r²SCAN run on tetragonal Ta3WMo2 (space group P4/mmm), (110) surface, 4.5-Å-thick slab finished: γ_surf = 2.99 J m-2
EAM (force field) run on orthorhombic FePd6Au5 (space group Cmmm), (010) surface, 6.0-Å-thick slab finished: γ_surf = 1.34 J m-2
DFT-LDA run on YNi2Ge (space group P63/mmc), (10-10) surface, 3.5 Å film (remark: doubtful: it includes the strain energy of another functional's geometry) finished: γ_surf = 2.19 J m-2
TPSS run on orthorhombic InAl2N3 (space group Imm2), (100) surface, 9.6-Å-thick slab (remark: doubtful: it includes the strain energy of another functional's geometry) finished: γ_surf = 1.89 J m-2
SevenNet-l3i5 (machine-learned potential) run on tetragonal NbPd4 (space group I4/m), (100) surface, 9.4-Å-thick slab finished: γ_surf = 1.85 J m-2
HSE run on tetragonal Ir2Co (space group I4/mmm), (101) surface, 10.3-Å-thick slab (remark: doubtful: it includes the strain energy of another functional's geometry) finished: γ_surf = 2.69 J m-2
r²SCAN run on cubic CrCo3 (space group Pm-3m), (111) surface, 4.0-Å-thick slab (remark: doubtful: it includes the strain energy of another functional's geometry) finished: γ_surf = 1.88 J m-2
MACE-MPA-0 (machine-learned potential) run on monoclinic InAl2Sb3 (space group Cc), (010) surface, 20.0-Å-thick slab finished: γ_surf = 0.47 J m-2